CsCl-type CoTi by HSE06 => volume 13.8 Å³ per atom